Computed values

When a (110)-oriented AlAg₄Sc₅ surface (P4/mmm, #123) (4.8 Å thick) is calculated with GGA-PBEsol, the work function is 3.67 eV. When cadmium at the manganese position (CdMn) (next to 4 Br and 2 S) in BiMnS₂Br (C2/m, #12) (1-in-6 replacement) is calculated with r²SCAN0 (remark: not the ground state), the calculated widest gap near the Fermi level is 3.172 eV, the calculated gap between filled and empty levels is 3.172 eV, the net spin moment of the cell is 25 μB and the largest spin moment on one atom is 4.668 μB. When a (110)-oriented Al₅Rh₄Ti surface (P4/mmm, #123) (4.2 Å thick) is calculated with GGA-PBEsol, the surface energy is 2.11 J/m². When a (100)-oriented CdFrP surface (P4/nmm, #129) (6.7 Å thick) is calculated with GGA-PBEsol, the calculated band gap is 0.36 eV. When GaPdMg (P6̄2m, #189) is calculated with WC (remark: doubtful: it includes the strain energy of another functional's geometry), the formation energy is -0.59 eV per atom. We ran r2SCAN meta-GGA on Ir₃Ru₃Zr₂HfSc₃ (Imm2, #44) and found that its bulk modulus is 190 GPa. When Pd₇NiY₂P₄ (C2/m, #12) (distant pair) is calculated with r²SCAN-L, the density of states within about 0.4 eV of the Fermi level is 0.421 states/eV per atom. When aluminum at the copper position (AlCu) (site 1 of 2) in kesterite-type copper zinc tin selenide (1-in-8 replacement) is calculated with GGA-PBEsol (remark: doubtful), the substitution energy is -0.20 eV. We ran DFT-LDA on a (100)-oriented CdCa₂Sb₂ surface (Cmc2₁, #36) (9.2 Å thick) (remark: doubtful: it includes the strain energy of another functional's geometry) and found that its surface energy is 0.86 J/m². When molybdenum at the aluminum position (MoAl) in zinc-blende aluminium phosphide (1-in-27 replacement) is calculated with GGA-PBEsol (remark: doubtful: the moment doesn't fit the electron count, so bands are partly filled on this k-mesh), the net spin moment of the cell is 1.748 μB and the largest spin moment on one atom is 0.880 μB. When a (110)-oriented Nb₃Ti surface (Fm3̄m, #225) (4.6 Å thick) is calculated with r2SCAN meta-GGA, the surface energy is 2.09 J/m². We ran GGA-PBEsol on ordered Ga₀.₅Al₁.₅NP (Cm, #8) and found that its volume is 15.0 Å³ per atom.